crystal, space group, functional, result, expt.
Ni2CoSe4, Cm, r²SCAN + spin-orbit coupling, magnetic anisotropy constant K 0.78 MJ/m³; magnetocrystalline anisotropy energy 0.29 meV per magnetic atom, -
Ti5FeSb2, I4/mcm, r²SCAN + spin-orbit coupling, magnetic anisotropy constant K -0.23 MJ/m³; magnetocrystalline anisotropy energy -0.20 meV per magnetic atom, -
GdBiO2Br2, P4mm, r²SCAN + spin-orbit coupling, magnetic anisotropy constant K 0.18 MJ/m³; magnetocrystalline anisotropy energy 0.14 meV per magnetic atom, -
CrMnB, C2/c, r²SCAN + spin-orbit coupling, magnetic anisotropy constant K 0.32 MJ/m³; magnetocrystalline anisotropy energy 0.028 meV per magnetic atom, -
MnCo2, P-3m1, r²SCAN + spin-orbit coupling, magnetic anisotropy constant K 2.06 MJ/m³; magnetocrystalline anisotropy energy 0.15 meV per magnetic atom; anisotropy field 2.2 T; hardness parameter κ 0.68; upper bound on (BH)_max 1116 kJ/m³, -
C16H24MnN6O10S4, P-1, r²SCAN + spin-orbit coupling, magnetic anisotropy constant K 0.0030 MJ/m³; magnetocrystalline anisotropy energy 0.011 meV per magnetic atom, -
Ti3Sn, Pmmn, r²SCAN + spin-orbit coupling, magnetic anisotropy constant K 0.018 MJ/m³; magnetocrystalline anisotropy energy 0.0027 meV per magnetic atom, -
Co4Ga3Ge, P4/mmm, r²SCAN + spin-orbit coupling, magnetic anisotropy constant K 0.0060 MJ/m³; magnetocrystalline anisotropy energy 0.0009 meV per magnetic atom, -
FeSi2, Fm-3m, r²SCAN + spin-orbit coupling, magnetic anisotropy constant K 0.047 MJ/m³, -
La2CoIr4P3, P-4m2, r²SCAN + spin-orbit coupling, magnetic anisotropy constant K 0.31 MJ/m³; magnetocrystalline anisotropy energy 0.33 meV per magnetic atom, -
RbGdO2, R-3m, r²SCAN + spin-orbit coupling, magnetic anisotropy constant K 0.060 MJ/m³; magnetocrystalline anisotropy energy 0.026 meV per magnetic atom, -
Y2Fe14B, P4_2/mnm, r²SCAN + spin-orbit coupling, magnetic anisotropy constant K 0.12 MJ/m³; magnetocrystalline anisotropy energy 0.012 meV per magnetic atom; anisotropy field 0.17 T; hardness parameter κ 0.23; upper bound on (BH)_max 210 kJ/m³, magnetic anisotropy constant = 1.06 MJ/m³ (293 K)
Fe3Al2, Fdd2, r²SCAN + spin-orbit coupling, magnetic anisotropy constant K 0.44 MJ/m³; magnetocrystalline anisotropy energy 0.058 meV per magnetic atom; anisotropy field 0.82 T; hardness parameter κ 0.56; upper bound on (BH)_max 355 kJ/m³, -
CrNiIr2, Pmmm, r²SCAN + spin-orbit coupling, magnetic anisotropy constant K 5.59 MJ/m³; magnetocrystalline anisotropy energy 0.90 meV per magnetic atom, -